formula; method; TS Ti···Cl distance (bond cleavage) [Å]; magnitude of the imaginary frequency at the transition state in the rigid-slab approximation [cm^-1]; net Bader charge of the adsorbate at the transition state [e]; zero-point energy contribution to the forward activation barrier [eV]
TiCl* dissociation to Ti* + Cl* at the Si/Ti-terminated Ti₅Si₃(0001) surface; rev-vdW-DF2; 2.94; 96; 0.22; -0.01